rock-salt YN (Fm-3m) (-0.8% biaxial strain in the (110) plane) was studied in r2SCAN (remark: without LO-TO splitting), where its highest Γ-point phonon frequency equals 229 cm-1.

Within MACE-MPA-0 (machine-learned potential), NbZrGe2O8 (P-42m) (remark: without LO-TO splitting) is found to have a highest Γ-point phonon frequency of 780 cm-1.

KNa4I5 (Immm) was studied in PET-OMat-S (machine-learned potential) (remark: without LO-TO splitting), where its highest Γ-point phonon frequency equals 145 cm-1.

Within HSE06, neptunium monophosphide (Pm-3m) (remark: doubtful; without LO-TO splitting) is found to have a highest Γ-point phonon frequency of 150 cm-1.